Simulation summary

Compound & Symmetry & Case & Theory & Theoretical bandgap energy [eV] & lab value \\
\hline
Tl$_{2}$HgTe$_{4}$ & No. 82 & - & LAK & 0.20 & - \\
rutile HfO$_{2}$ & No. 136 & +3% (001) biaxial strain & GW (G₀W₀@PBE) & 5.28 & HfO2 (phase not stated): band gap 6.0 eV (gate oxide) \\
β-Si$_{3}$N$_{4}$ & - & - & GLLB-SC & 7.09 & Si3N4 (amorphous): band gap 5.0 eV (approximate value) \\
ordered Hf$_{0.75}$Zr$_{0.25}$N & No. 2 & ordered, space group C2/m, 42% unlike pairs & LAK & 0.00 & - \\